Task: estimate the r2SCAN+rVV10 result for Li2ZnSe2 in P2/m.
Answer: density 4.20 g/cm^3, decomposition energy ΔEd (compound minus competing phases) 38 meV atom⁻¹ and atomisation energy per atom 3.21 eV/atom

Q: What does r2SCAN+rVV10 give for SnIr2AsSe2 in No. 6?
A: The density is 10.45 g/cm^3, the atomisation energy per atom is 4.94 eV/atom and the N(EF) is 0.197 per eV per atom.

Q: What does r2SCAN give for Ca3Ni2N3 in No. 139?
A: The density is 3.84 g/cm^3, the decomposition energy ΔEd (compound minus competing phases) is 33 meV atom⁻¹, the atomisation energy per atom is 4.53 eV/atom and the N(EF) is 0.28 per eV per atom.

Task: estimate the r2SCAN result for Na5InO4 in No. 111.
Answer: density 3.21 g/cm^3, decomposition energy ΔEd (compound minus competing phases) 212 meV atom⁻¹ and atomisation energy per atom 3.27 eV/atom

Q: What does rev-vdW-DF2 give for MgPt2Te6 in No. 164?
A: The density is 8.39 g/cm^3, the decomposition energy ΔEd (compound minus competing phases) is 62 meV atom⁻¹ and the N(EF) is 0.50 per eV per atom.

Task: estimate the r2SCAN result for LuNiGe2 in No. 63.
Answer: density 9.30 g/cm^3, decomposition energy ΔEd (compound minus competing phases) 27 meV atom⁻¹, atomisation energy per atom 4.82 eV/atom and N(EF) 0.35 per eV per atom

Q: What does r2SCAN+rVV10 give for CsTeSe in No. 8?
A: The density is 4.60 g/cm^3, the decomposition energy ΔEd (compound minus competing phases) is 107 meV atom⁻¹ and the atomisation energy per atom is 2.76 eV/atom.

Task: estimate the r2SCAN result for CaPbTi2O6 in No. 38.
Answer: density 5.73 g/cm^3, decomposition energy ΔEd (compound minus competing phases) 13 meV atom⁻¹ and atomisation energy per atom 6.11 eV/atom